{"formula": "CsCl-type YTl", "xc": "DFT (r2SCAN)", "unscreened plasma energy of free electrons [eV]": 4.30, "lowest plasmon [eV]": 10.91, "plasmonic quality −ε1/ε2 at 633 nm": 0.19, "sunlight absorbed by an opaque piece [%]": 38, "daylight through a 10 nm film [%]": 19, "mean interband ε2 from 800 to 2500 nm": 36}